Simulation summary

Task: estimate the LDA result for the Zr2VN2(110) surface (#12) (slab thickness = 4.1 Å).
Answer: electronic DOS in a window of about ±0.2 eV centered on the Fermi energy 0.673 states/eV per atom

Task: estimate the HISS result for Rb2PdH4 (#136).
Answer: calculated E_g (direct) 4.865 eV

Task: estimate the rVV10 result for a 2D sheet of MgPSe3 (#148) (layer count 2).
Answer: ionisation energy 6.0 eV

Q: What does vdW-DF give for the YGaN2(11-20) surface (#156) (slab thickness = 7.0 Å) (remark: doubtful: it includes the strain energy of another functional's geometry)?
A: The γ_surf is 0.9 J/m2.